Calculated properties

| Formula | Symmetry | Case | Method | Calculated widest band gap in the vicinity of the Fermi level [eV] | Calculated E_LUMO − E_HOMO [eV] |
|---|---|---|---|---|---|
| ordered BaI₀.₂₅Cl₁.₇₅ | Pm, no. 6 | - | HSE06@PBE | 5.191 | 5.191 |
| Ge₂Si₅ | P1, no. 1 | neutral antisite Ge on the Si sublattice (GeSi) (site 9 of 10), supercell size: 28 atoms | GGA-PBEsol | 0.403 | 0.403 |
| LiNbO₂ (lithium niobite) | P6₃/mmc, no. 194 | substitutional P on the O site (PO), 1 in every 16 substituted | r2SCAN+D3(BJ)-ATM | 1.469 | 0.000 |
| Zr2GeSiO8 | I-4 | neutral Zr vacancy (site 1 of 2), 24-atom cell | GGA-PBEsol | 3.382 | 0.000 |